* HfZr3C2 (P-3m1), Si substituting for C (next to 6 Zr), 1 in 12: r2SCAN meta-GGA ΔE_sub 2.14 eV
* Rh3Co7 (P-6m2, hexagonal), nickel at the rhodium position (site 1 of 2), 16.7% Ni-doped: HSE06 hybrid DFT DOS within ~0.4 eV of E_F 0.378 states/eV per atom, spin polarization near the Fermi level -28.06 %, M_tot per cell 29.49 μ_B, largest on-site spin moment 2.166 μ_B
* Ga2PAs (Pm), Sn substituting for P (site 1 of 4), 1 in 8: rev-vdW-DF2 (remark: doubtful: it includes the strain energy of another functional's geometry) ΔE_sub 1.69 eV
* Sc4Zr3TiCo8 (Pm-3m, cubic): SevenNet-0 (machine-learned potential) ΔE_f -0.38 eV atom⁻¹
* TiSiSb (P4/nmm, tetragonal), (100) surface, 7.2 Å thick film: SOGGA (remark: doubtful: it includes the strain energy of another functional's geometry) γ_surf 1.74 J/m²
* Ti2Co3Al2 (R3m, rhombohedral): EAM (force field) (remark: doubtful: it relaxed to a cell whose proportions differ from the given one's by over 8%) Voigt–Reuss–Hill shear modulus 46.06 GPa, Hill-averaged Young's modulus 121.8 GPa, elastic stiffness coefficient c11 193.5 GPa, elastic stiffness coefficient c12 85.31 GPa, elastic stiffness coefficient c13 68.27 GPa, elastic stiffness coefficient c33 195.9 GPa
* TiMo3N4 (P6_3/mmc, hexagonal), carbon at the nitrogen position (next to 6 Mo), 4.17% C-doped: r2SCAN meta-GGA lattice parameter along the a axis 5.711 angstrom, unit-cell parameter c 5.608 angstrom, mean dopant-site bond length (CN = 6) 2.150 angstrom, ΔV_atom/V_atom 0.240 %
* MnPd5 (Amm2, orthorhombic), neutral vacancy on the palladium sublattice (site 1 of 3), cell size N_atoms = 36: DFT (PBEsol) mean outward NN displacement Δr around the defect -0.041 angstrom, largest displacement of a host atom 0.092 angstrom
* MnFe2Ni3 (P4/mmm, tetragonal), (101) surface, 7.2 Å thick film: HSE06 hybrid DFT net spin moment 2.06 μ_B/atom
* Cs3RbHg2Sn2 (Pm, monoclinic), neutral vacancy on the tin sublattice (site 2 of 2), cell size N_atoms = 32: rev-vdW-DF2 computed E_gap (HOMO-LUMO) 0.000 eV
* Nb2MoAl2 (P-1, triclinic): r2SCAN meta-GGA DOS within ~0.4 eV of E_F 0.666 states/eV per atom
* NaLiZnTe2 (P3m1, trigonal): r2SCAN meta-GGA computed E_gap 1.41 eV
* In2Al3GaP4As2 (C2, monoclinic): optB88-vdW directional harmonic mean hole mass ⟨1/m_h*⟩⁻¹ 0.223 mₑ
* TiV3C2P2 (P3m1, trigonal), neutral vacancy on the phosphorus sublattice (next to 3 Ti and 3 V), cell size N_atoms = 32: DFT (PBEsol) DOS within ~0.4 eV of E_F 0.473 states/eV per atom
* wurtzite-stannite MgCu2SiS4, tellurium at the magnesium position, 1 in every 4 substituted: DD-RSH-CAM computed largest energy gap near the Fermi level 2.472 eV, computed E_gap (HOMO-LUMO) 2.472 eV; vs lab value: undoped MgCu2SiS4 (orthorhombic, Pmn21): band gap 3.2 eV
* Ca2Ta3NbRu6 (I4mm, tetragonal): DFT (PBEsol) aggregate compressional wave velocity V_P 4.885 km s⁻¹, polycrystalline transverse sound velocity 2.719 km s⁻¹, Debye temperature from elastic constants 352.0 K